Calculated properties

1. bare α-Al2O3(0001), recoil ejection of Al from the surface, Al atom 1.01 Å below the topmost atom, with 6 Al-O bonds to the surface, 25.2 eV recoil along the outward surface normal, 1.37 nm² cell, 0 K, single trajectory: r2SCAN molecular dynamics spin moment inside the atomic spheres of the aluminum at 34.21 fs 0.01 μ_B, spin moment inside the atomic spheres of the aluminum at 40.36 fs 0.00 μ_B, spin moment inside the atomic spheres of the aluminum at 48.51 fs 0.00 μ_B, spin moment inside the atomic spheres of the aluminum at 56.12 fs 0.00 μ_B, spin moment inside the atomic spheres of the aluminum at 66.42 fs 0.00 μ_B, spin moment inside the atomic spheres of the aluminum at 78.17 fs 0.03 μ_B